When gaseous Sb(SiMe3)Cl2⁺ (doublet, cation of: dichloro(trimethylsilyl)antimony) is calculated with ωB97X-D3(BJ), the Hirshfeld partial charge on antimony is 0.55 e, the Hirshfeld partial charge on SiMe3 is 0.55 e, the Hirshfeld net atomic charge on each chlorine is -0.05 e, the Hirshfeld spin population ρ_spin(Sb) is 0.55, the Hirshfeld spin population of the SiMe3 ligand is 0.28 and the Hirshfeld ρs per Cl atom is 0.08.